Calculated properties

compound	symmetry	theory	energy relative to the ordered P-1 structure [meV/atom]
K4AuI2Cl	Cmmm, No. 65	r2SCAN	7.282